Crystal & Symmetry & Case & Theory & Result \\
\hline
ScGe2SbTe5 & P3m1 & +3.6% uniaxial strain along [11-20] & LDA & computed minimum direct band gap 0.353 eV \\
tetragonal ZrGeO$_{4}$ & P$\bar{4}$m2, no. 115 & - & GW (G0W0@PBEsol) & computed band-gap energy 2.2 eV \\